First-principles data

With r2SCAN, we obtain for In3Ag2Au3Pd4 [Imm2] a DOS within ~0.4 eV of EF of 0.331 states/eV per atom.

With PBEsol, we obtain for ZnMgSi2O6 [R3] a unit-cell parameter a of 4.751 Å and a cell length c of 13.70 Å.